First-principles data

According to DFT (r2SCAN), Mg<sub>2</sub>Cu<sub>3</sub>Zn (space group P6<sub>3</sub>/mmc) has a N(E) within ~0.4 eV of E<sub>F</sub> of 0.332 states/eV per atom.

At the DFT (r2SCAN) level, V<sub>3</sub>Co<sub>2</sub>Ga<sub>2</sub> (space group R-3m) shows a N(E) within ~0.4 eV of E<sub>F</sub> of 0.630 states/eV per atom, a spin polarisation in the vicinity of the Fermi level of 23.09 % and a highest spin moment of any atom of 1.149 μB.

According to rVV10, ZrScAl6 (space group Fm-3m) has a N(E) within ~0.4 eV of E<sub>F</sub> of 0.348 states/eV per atom.

At the optB88-vdW level, Hf3Te2 (space group I4/mmm) shows a N(E) within ~0.4 eV of E<sub>F</sub> of 0.665 states/eV per atom.

At the DFT-PBEsol level, a neutral Hf vacancy (site 3 of 3) in Hf5TiC2N4 (space group P-3m1) (36-atom cell) shows a N(E) within ~0.4 eV of E<sub>F</sub> of 0.236 states/eV per atom.

At the r2SCAN+SOC level, ordered Si<sub>0.5</sub>Ge<sub>0.125</sub>Sn<sub>0.375</sub> (space group Cmm2) shows a N(E) within ~0.4 eV of E<sub>F</sub> of 0.049 states/eV per atom.

According to DFT-PBEsol, the V<sub>Se</sub><sup>×</sup> defect (next to 3 Ca and 3 La) in Ca<sub>3</sub>La<sub>5</sub>Se<sub>8</sub> (space group R-3m) (32-atom cell) has a N(E) within ~0.4 eV of E<sub>F</sub> of 0.501 states/eV per atom.

At the hybrid DFT (HSE06) level, the Cr<sub>W</sub> defect (site 1 of 2) in TiW<sub>4</sub>Si<sub>10</sub> (space group I4/mmm) (25% Cr) shows a N(E) within ~0.4 eV of E<sub>F</sub> of 0.139 states/eV per atom.

At the rVV10 level, ordered Hf<sub>0.75</sub>Ti<sub>0.25</sub>Se<sub>2</sub> (space group P-3m1) shows a N(E) within ~0.4 eV of E<sub>F</sub> of 0.207 states/eV per atom.

At the DFT (r2SCAN) level, the V<sub>Rh</sub><sup>×</sup> defect (site 2 of 4) in kingstonite (Rh<sub>3</sub>S<sub>4</sub>) (space group C2/m) (42-atom cell) shows a N(E) within ~0.4 eV of E<sub>F</sub> of 0.355 states/eV per atom.

At the DFT-PBEsol level, the Li<sub>i</sub><sup>×</sup> defect in Ba<sub>4</sub>PbSn<sub>3</sub>O<sub>12</sub> (space group Im-3m) (40-atom cell) shows a N(E) within ~0.4 eV of E<sub>F</sub> of 0.053 states/eV per atom.

At the DFT-PBEsol level, the Mo<sub>V</sub><sup>×</sup> defect in TaVMoC<sub>2</sub> (space group R3m) (35-atom cell) shows a N(E) within ~0.4 eV of E<sub>F</sub> of 0.586 states/eV per atom.